DFT results

With r2SCAN+rVV10, we obtain for the band of the torsion of OH bonded to Mo (one mode per cell) at the reacting site after the step O-MoCl4* + H2O → O-MoCl3(OH)* + HCl (earlier: MoCl5 binds at O-H and loses Cl as HCl) on Q³ α-cristobalite SiO2(101) surface (4.9 SiOH nm⁻²) (supercell cross-section 1.6 nm²) (remark: such values missed their lab check in r2SCAN+rVV10; the product may have lower forms; less sure, as it couples to atoms that were held) a ν̃_harm of 782 cm⁻¹ and a harmonic band position after H → D exchange of 569 cm⁻¹. Calculations on a gain peak (mostly the symmetric B-H stretch of BH2 bonded to two Ge) in the infrared difference spectrum (after less before, reacting groups only, field normal to the surface, 20 cm-1 line width) of the step B2H6(g) → BH3* + BH3(g) (at the two atoms of one dimer (bare Ge and bare Ge)) on otherwise H-covered Si(001)-2×1, with its top layer of Ge (supercell cross-section 2.4 nm²) with r2SCAN+rVV10 (remark: the product may have lower forms) yield a ν̃_harm of 2525 cm⁻¹.